Simulation summary

an O vacancy holding one H in amorphous InGaZnO4 (cooled at 270 K/ps) / HISS (remark: a learned potential made the glass; not checked against measurements; leaves out levels buried in the valence band; some of its traps are shallow in r2SCAN, and may ionise in a larger cell) / σ_sites of the occupied KS defect level, charge -1 0.57 eV